DFT results

Formula & Space group & System & Method & Remark & Result & lab value \\
\hline
monoclinic At1 Br1 Mg1 & C2/m & two-dimensional crystal, 1L & optPBE-vdW & - & m_e* 0.27 mₑ & - \\
Fr2MoOCl5 & I4mm & (100) surface, 7.3 Å film & BEEF-vdW & - & conduction band minimum below the vacuum level 4.64 eV & - \\
Zr7C2N5 & C2/m & neutral N vacancy (site 1 of 3), 42-atom cell, from the pure elements & r2SCAN+SOC & doubtful: it includes the strain energy of another functional's geometry & formation energy E_f 3.39 eV & - \\
rhombohedral ordered Mg₀.₄Cd₀.₆S & R-3m & (11-20) surface plane, film 7.5 angstroms in thickness & r2SCAN+D4 & - & E_surf 0.91 J m⁻² & - \\
hexagonal Sn2 V1 & P6₄22 & (0001) surface plane, film 7.3 angstroms in thickness & DFT (r2SCAN) & doubtful & E_surf 0.63 J m⁻² & - \\
orthorhombic Al1 Mn6 V5 & Immm & - & DFT (PBEsol) & - & DOS within ~0.4 eV of E_F 0.670 states/eV per atom; degree of spin polarisation around E_F -26.64 %; largest local spin magnetic moment μ_spin 0.548 μB & - \\
wurtz-stannite Cu₂ZnSiS₄ & - & O-for-S substitution (OS) (site 2 of 3), 1 out of 16 & BEEF-vdW & doubtful: it includes the strain energy of another functional's geometry & ΔE_sub -1.58 eV & - \\
trigonal As1 S2 Sc3 & P-3m1 & - & DFT-LDA & - & DOS within ~0.2 eV of E_F 0.459 states/eV per atom & - \\
hexagonal Sn1 Ti2 & P6₃/mmc & (10-10) surface plane, film 8.1 angstroms in thickness & DFT (r2SCAN) & - & workfunction 4.24 eV & - \\
hP16-WB₃ & P6₃/mmc & neutral native W interstitial (Wᵢ), 48-atom cell, B-rich growth conditions & DFT (PBEsol) & - & formation energy E_f 2.26 eV & - \\
Mg3SSe2 & Immm & (100) surface, 9.5 Å film & HISS & doubtful: it includes the strain energy of another functional's geometry & E_surf 0.90 J m⁻² & - \\
rhombohedral C1 Hf1 S1 Zr1 & R3m & neutral S vacancy (VS), periodic cell with 28 atoms & r2SCAN+SOC & - & DOS within ~0.4 eV of E_F 0.217 states/eV per atom & - \\
trigonal Te & P3₁21 & (0001) surface plane, film 7.9 angstroms in thickness & PBEsol+D3(BJ) & - & computed VBM–CBM gap 0.00 eV & bulk Te (P3121): band gap 0.35 eV (300 K) \\
CoSn2 & I4/mcm & Bi substituting for Co, 1 in 8 & DFT (r2SCAN) & - & DOS within ~0.4 eV of E_F 0.594 states/eV per atom & - \\
orthorhombic As1 Ni2 Sn1 & Pmmn & (001) surface plane, film 6.5 angstroms in thickness & PBEsol+DMFT & - & highest long-lived on-site d-electron moment in the paramagnetic (PM) phase 0.056 μB; maximum instantaneous local moment of a d shell 0.971 μB; quasiparticle mass renormalization 1.219 & - \\
orthorhombic Ag1 Cd2 Y1 & Imm2 & - & hybrid DFT (HSE06) & - & computed VBM–CBM gap 0.00 eV & - \\
monoclinic Mn1 Te6 Ti2 & C2/m & two-dimensional crystal, N = 2 layers & TM & - & magnetization M 0.34 μ_B/atom & - \\
Cd3HgTe4 & P3m1 & (11-20) surface, 9.2 Å film & hybrid DFT (HSE06) & - & mean NN distance 2.781 Å; film thickness (nucleus to nucleus) 7.366 Å; separation of the closest pair of atoms 2.751 Å & - \\
TaVMo6 & P4/mmm & neutral V-on-Mo antisite (site 1 of 3), 32-atom cell, from the pure elements & BEEF-vdW & doubtful: it includes the strain energy of another functional's geometry & formation energy E_f -0.18 eV & - \\
PdNb2S2Se4 & C2/m & neutral S-on-Se antisite (next to 2 Nb and 1 Pd), 27-atom cell, from the pure elements & rVV10 & - & formation energy E_f -0.39 eV & - \\
tetragonal ordered ScHf₂.₅Zr₀.₅N₄ & I4/mmm & - & DFT (PBEsol) & - & V/N 11.3 Å3/atom & - \\
monoclinic ordered AlP₀.₈As₀.₂ & Cm & (010) surface plane, film 7.8 angstroms in thickness & HISS & - & computed VBM–CBM gap 2.42 eV & - \\
BaCoF6 & R-3m & (11-20) surface, 10.9 Å film & MS0 & - & ionization potential 8.64 eV & - \\
hexagonal Al1 Fe3 Nb2 & P6₃/mmc & - & rev-vdW-DF2 & - & DOS within ~0.4 eV of E_F 1.026 states/eV per atom; degree of spin polarisation around E_F 14.05 %; largest local spin magnetic moment μ_spin 1.588 μB & - \\